Computed values

According to DD-r²SCAN + one-dimensional multiphonon theory with HSE06 coupling, a phosphorus vacancy (VP) in zinc-blende InP (space group F-43m, no. 216) (spin-polarized, total moment 1 μB at charge state +2 and 0 μB at charge state +1) (remark: one charge is never the lowest (negative U); one vibration describes it poorly; such values missed their lab check badly, and real capture can be far faster) has a hole-capture cross section of the +1 charge state at 300 K, direct multiphonon process of 1.1e-18 cm².